[r²SCAN] Co1 O4 P1 in Cmcm, orthorhombic: enthalpy of formation = -1.9 eV per atom